DFT results

HSE06-D3(BJ)//r²SCAN+rVV10 gives MoCl5 adsorbed on a full inhibitor layer of bis(dimethylamino)dimethylsilane (bound by SiMe2(NMe2)2 + H* → SiC4H12N* + C2H7N; 2.0 per nm²), less one molecule per cell, on amorphous TiO2 surface with an OH density of 4.1 nm⁻² (1.46 nm² supercell) (remark: not checked against measurements; one patch of a glass that a learned potential made) an adsorption energy of the intact molecule, negative when bound of -1.65 eV. optB88-vdW//r²SCAN+rVV10 predicts that bis(ethylcyclopentadienyl)ruthenium adsorbed on amorphous Al2O3 with 7.2 OH per nm² (1.11 nm² cell) (remark: not checked against measurements; includes a surface proton's move; one patch of a glass that a learned potential made; the slab has a lower form) has an adsorption energy of the intact molecule, negative when bound of -1.34 eV. r²SCAN+rVV10 gives butanethiol adsorbed on Cu (110), bare (1.08 nm² supercell) an adsorption energy of the intact molecule, negative when bound of -1.38 eV. optB88-vdW//r²SCAN+rVV10 predicts that MoOCl4 adsorbed on a full inhibitor layer of butylphosphonic acid (bound by BuPO3H2 + OH* → PC4H10O3* + H2O; 3.4 per nm²) on amorphous SiO2 with 4.1 OH per nm² (1.45 nm² cell) (remark: not checked against measurements; one patch of a glass that a learned potential made; the slab has a lower form) has an adsorption energy of the intact molecule, negative when bound of -1.02 eV. rev-vdW-DF2//r²SCAN+rVV10 predicts that tricarbonyl(trimethylenemethane)ruthenium adsorbed on a full inhibitor layer of N,N-dimethylaniline (bound by PhNMe2 → C8H10N* + ½ H2; 1.9 per nm²), less one molecule per cell, on Ru (0001), bare (1.57 nm² supercell) (remark: not checked against measurements) has an adsorption energy of the intact molecule, negative when bound of -0.73 eV. rev-vdW-DF2//r²SCAN+rVV10 gives MoCl5 adsorbed on a full inhibitor layer of pyrrole (bound by pyrrole → C4H4N* + ½ H2; 3.9 per nm²) on clean (100) surface of TiN (1.78 nm² supercell) (remark: not checked against measurements) an adsorption energy of the intact molecule, negative when bound of -1.61 eV. optB88-vdW//r²SCAN+rVV10 predicts that HfCl4 adsorbed on a full inhibitor layer of methanethiol (bound by MeSH → CH3S* + ½ H2; 8.1 per nm²) on bare W(110) (1.48 nm² cell) (remark: not checked against measurements) has an adsorption energy of the intact molecule, negative when bound of -0.56 eV. ωB97M-V//r²SCAN+rVV10 gives HfI4 adsorbed on a full inhibitor layer of aniline (bound by aniline + OH* → C6H6N* + H2O; 4.2 per nm²), less one molecule per cell, on amorphous HfO2 surface with an OH density of 6.7 nm⁻² (1.19 nm² supercell) (remark: not checked against measurements; one patch of a glass that a learned potential made) an adsorption energy of the intact molecule, negative when bound of -0.91 eV. rev-vdW-DF2//r²SCAN+rVV10 predicts that MoF6 adsorbed on OH-terminated 4H-SiC(0001) (one OH per surface Si atom) (0.98 nm² supercell) (remark: not checked against measurements; an electron probably moves on adsorption; on the hexagonally stacked one of this polytype's two terraces) has an adsorption energy of the intact molecule, negative when bound of -0.25 eV. r²SCAN+rVV10 gives bis(diethylamino)silane adsorbed on a full inhibitor layer of aniline (bound by aniline → C6H6N* + ½ H2; 2.6 per nm²) on Mo (110), bare (1.54 nm² supercell) (remark: not checked against measurements) an adsorption energy of the intact molecule, negative when bound of -0.78 eV. r²SCAN+rVV10 gives MoCl5 adsorbed on a full inhibitor layer of pivalic acid (bound by tBuCOOH + NH2* → C5H9O2* + NH3; 3.4 per nm²) on amorphous Si3N4 with 4.3 NH2 and 4.3 NH per 100 Å² of surface (1.16 nm² supercell) (remark: not checked against measurements; one patch of a glass that a learned potential made; the slab has a lower form) an adsorption energy of the intact molecule, negative when bound of -0.53 eV. r²SCAN+rVV10 gives (1,3-cyclohexadiene)(p-cymene)ruthenium adsorbed on Cu2O(100) with bridging OH at an areal density of 5.6/nm², standing in for copper's native oxide (1.43 nm² supercell) (remark: not checked against measurements; crowded by its periodic images) an adsorption energy of the intact molecule, negative when bound of -1.30 eV. rev-vdW-DF2//r²SCAN+rVV10 predicts that SiH4 adsorbed on amorphous Si2N2O functionalized with NH2 at 1.7/nm², OH at 3.4/nm² and NH at 3.4/nm² (1.18 nm² supercell) (remark: not checked against measurements; one patch of a glass that a learned potential made; the slab has a lower form) has an adsorption energy of the intact molecule, negative when bound of -0.25 eV. r²SCAN+rVV10 gives bis(dimethylamino)dimethylsilane adsorbed on amorphous WO3 with 4.1 × 10¹⁴ OH/cm² (model of W native oxide) (1.46 nm² supercell) (remark: not checked against measurements; one patch of a glass that a learned potential made) an adsorption energy of the intact molecule, negative when bound of -1.28 eV.